DFT results

We ran PBEsol ΔSCF on r²SCAN+rVV10 geometries on a C atom (bonded to H and 2 C, and to W of the surface; C-C 1.43 to 1.47 Å, C-surface W 2.20 Å; one of 3 alike) of intact adsorbed benzene on bare (110)-oriented tungsten surface (coverage 0.88 per nm²) (remark: its lab check passed, but had no case like this) and found that its C 1s core-level binding energy (CLBE, Fermi-level reference, aligned to one measured peak) is 283.97 eV.
We ran PBE0-D3(BJ) on the gas-phase reaction SiH3(NEt2) → SiH2 + HNEt2 and found that its magnitude of the imaginary vibrational frequency at the first-order saddle point is 1542 cm^-1, its r‡(Si···H), breaking is 1.602 Å, its r‡(Si···N), breaking is 1.878 Å and its length of the incipient N-H bond at the first-order saddle point is 1.407 Å.
We ran TASK on Zr2Ni2Sn [P4/mbm] (remark: not checked against measurements; the lattice has imaginary phonons at 295 K in one or more functionals) and found that its S$_F$, summed over both spins is 18.0 Å⁻², its v$_F$ (Fermi-surface average) is 5.08 ×10⁵ m/s and its Fermi-level DOS per atom is 0.401 states/(eV atom).
We ran rev-vdW-DF2//r²SCAN+rVV10 on the reaction 1/2 H2(g) → H(surface) on H-covered Al(100) at a coverage of 12.6 H atoms/nm², starting from the clean surface (1.27 nm² cell) (remark: r2SCAN+rVV10 missed its lab check) and found that its avg. reaction energy, zero to current coverage is 0.01 eV and its mean differential reaction energy over the coverage step from 9.4 per nm² to this coverage is -0.02 eV.
When the reaction O-H* + MoO2Cl2 → O-MoO2Cl* + HCl at a full inhibitor layer of (dimethylamino)trimethylsilane (bound by SiMe3(NMe2) + H* → SiC3H9* + C2H7N; 2.8 per nm²) on amorphous SiO2 with 4.1 OH per nm² (1.45 nm² cell, gas at 10 Pa) is calculated with transition-state theory on rev-vdW-DF2//r²SCAN+rVV10 (remark: not checked against measurements; one patch of a glass that a learned potential made; the slab has a lower form; with estimated vibrations), the log₁₀ of the net reaction rate per surface site (s⁻¹) at 250 °C, side reactions ignored is -10.5, the log₁₀ of the net reaction rate per surface site (s⁻¹) at 400 °C, side reactions ignored is -8.4 and the log₁₀ of the net reaction rate per surface site (s⁻¹) at 550 °C, side reactions ignored is -7.0.
When SiH$_2$Cl$_2$ + SiHCl$_3$ → SiHCl$_2$SiCl$_3$ + H$_2$ (silylation, gas phase) is calculated with CCSD(T)//ωB97X-D3(BJ) (remark: not checked against measurements), the H(products) − H(reactants) at 298 K is 19.4 kJ/mol.
We ran ωB97M-V//ωB97X-D3(BJ) on the gas-phase dissociative ionization e⁻ + SiCl(OMe)2 → SiCl(OMe)⁺ + OCH3 + 2 e⁻ (remark: not checked against measurements) and found that its thermodynamic energy threshold E$_{thr}$ at 0 K is 11.81 eV.
We ran HSE06 on r²SCAN+rVV10 geometries on Sr substituting for Zr at the 180° domain wall on (010) in ferroelectric orthorhombic (Pca2_1) ZrO$_2$ (with the tetragonal pattern reversed and the polar layers in register, which is locally Pbca, charge -2, defect at (0, 0, 0) of the non-polar parent's cell, one defect per 54 Å² of wall, wall moving with oxygen crossing the cation plane) (remark: not checked against measurements; uncorrected for its images' field, which can attract the wall) and found that its E$_a$ for the wall step through the defect, easier direction is 0.807 eV, its activation energy of the single wall step that crosses the defect, taken in the harder direction is 0.864 eV, its overall migration barrier of the domain wall past the defect in the easier direction is 0.885 eV and its ΔE$_{barrier}$ for the DW to pass the defect, overall, harder direction is 0.961 eV.
When a single gas-phase pair of neutral Rb and Lu atoms (lowest electronic state found, head-on collision, by centre-of-mass energy) is calculated with scalar-relativistic CCSD(T) (remark: not checked against measurements), the distance of closest approach at 1000 eV is 0.683 Å and the distance of closest approach at 3000 eV is 0.505 Å.
When O at an interstitial site in intermetallic Al$_3$Sc [#221] (most stable site, O next to 3 Al and 1 Sc) is calculated with r²SCAN, the shortest O-Al interatomic distance is 1.82 Å, the shortest O-Sc interatomic distance is 2.14 Å and the shortest distance from O to any Al site of the undistorted host lattice is 1.70 Å.
When a single Rh adatom at an A step (with a square microfacet), with Ge in every second site of its edge, of Rh(111) is calculated with transition-state theory on r²SCAN+rVV10 with PBEsol's prefactor (remark: this method missed its lab check on barriers; the adatom is metastable, as it's lower once it enters or rearranges the surface; the slab's magnetism may be an artefact; the added element's arrangement is assumed), the hopping rate per path for step descent at 25 °C is 3.7 s⁻¹, the hopping rate per path for step descent at 100 °C is 930 s⁻¹, the hopping rate per path for step descent at 250 °C is 500000 s⁻¹ and the hopping rate per path for step descent at 400 °C is 1.6e+07 s⁻¹.
When substitutional Rh on the Hf site in m-HfO$_2$ (net spin 1 μB at charge -2 and 0 μB at charge -3, in a metastable form at charge -2) is calculated with DD-r²SCAN, the offset ΔQ of the potential energy curve minima for charge states -2 and -3 is 2.81 amu^½ Å and the max. atomic displacement, -2/-3 is 0.21 Å.
We ran HSE06 + Boltzmann transport with a constant relaxation time on intermetallic Li$_2$AuGa [#216] (r2SCAN structure) (remark: the same calculation in r2SCAN missed its lab check on Hall coefficients for a constant mean free path) and found that its ordinary low-field Hall coefficient R$_H$ at 295 K (negative for electrons) is 1.02 ×10⁻¹⁰ m³/C.
When the gas-phase dissociation Au(CNMe) → Au + CNMe (CNMe: methyl isocyanide) is calculated with r²SCAN-D4//ωB97X-D3(BJ) (remark: not checked against measurements), the dissociation energy at 0 K is 1.35 eV.
When the reaction Ru(C2H5)Cl3* + H* → RuCl3* + C2H6* on Al-terminated RuAl(100) is calculated with r²SCAN+rVV10//rev-vdW-DF2 (remark: this method puts whole depositions too far uphill; a bond is so stretched that an adsorbate may be little more than its pieces), the reaction energy E$_{rxn}$, non-interacting separate adsorbates is 0.48 eV.
When the gas-phase reaction ZnH(OH) → Zn + H2O is calculated with PBE0-D3(BJ) (remark: not checked against measurements), the ΔH^‡(298 K), single step is 267.8 kJ/mol and the one-step activation entropy at 298 K and 1 bar is 16 J/(mol K).
We ran scalar-relativistic r²SCAN on a single gas-phase pair of neutral H and Hg atoms (lowest electronic state found, classical scattering by the repulsive part of the potential, by centre-of-mass energy) (remark: not checked against measurements) and found that its transport cross section at 100 eV is 1.23 Å², its transport cross section at 300 eV is 0.613 Å², its transport cross section at 1000 eV is 0.239 Å² and its transport cross section at 3000 eV is 0.0878 Å².
We ran LAK on r²SCAN geometries on an O atom (bonded to 1 In and 2 Ga at 1.85 to 2.06 Å) in non-crystalline InGaZnO$_4$ (defect-free, quenched sample 4) (remark: such values missed their lab check; a learned potential made the glass) and found that its ¹⁷O NMR quadrupolar coupling parameter C_Q is 2.69 MHz.
When 3.12 cat.% Al + 3.12 cat.% Ga co-doped tetragonal ZrO$_2$ (P42/nmc) with compensating O vacancies on 1.56% of O sites (stress-free, one quasi-random Zr30AlGaO63 cell) is calculated with HSE06 (remark: the same calculation in r2SCAN+rVV10 missed its lab check), the ε$_r$^S (static, mean) is 45.5, the smallest principal component of the clamped static dielectric tensor is 19.1, the middle principal static relative permittivity at fixed strain is 47.6 and the greatest principal value of the static relative permittivity tensor at zero strain change is 69.9.
When ZnEt2 adsorbed on amorphous Al2O3 with 7.2 OH per nm² (coverage 0.45 per nm², intact) is calculated with HSE06-D3//r²SCAN+rVV10 (remark: not checked against measurements; one small patch, and a learned potential made the glass; the surface is metastable, as it has a lower form; at best metastable, as a reacted form is lower in r2SCAN+rVV10), the adsorption energy E$_{ads}$ (negative = exothermic) is -1.13 eV.
When Ir(CH2CHCH2)(CO) adsorbed on Al/Ir-terminated IrAl(110) is calculated with RPBE//rev-vdW-DF2 (remark: the same calculation in rev-vdW-DF2 missed its lab check), the formation energy relative to Ir(s), CH$_4$(g), H$_2$O(g) and H$_2$(g) is 4.70 eV.
We ran ωB97X-D3(BJ) on gaseous Sb2 (name: diantimony) and found that its interatomic distance d(Sb-Sb) is 2.412 Å.
We ran PBE0-D3(BJ) on the gas-phase reaction CO2 → CO + O (remark: not checked against measurements) and found that its 298 K enthalpy of reaction is 557.3 kJ/mol and its entropy of reaction at 298 K and 1 bar is 145 J/(mol K).
We ran r²SCAN on an In atom (bonded to 5 O; to 6 O without the defect; 2.54 Å from the defect) at interstitial H (charge +1; as a hydroxyl; nearest metals Zn at 2.5 Å, In at 2.5 Å, Zn at 2.7 Å, In at 2.8 Å and Ga at 3.5 Å) in non-crystalline In–Ga–Zn oxide with [In]:[Ga]:[Zn] = 3:1:2 (remark: such values missed their lab check, which had only other elements; a learned potential made the glass; includes a lasting rearrangement of the glass) and found that its C_Q (e²qQ/h) of ¹¹⁵In is -79 MHz and its EFG tensor asymmetry is 0.69.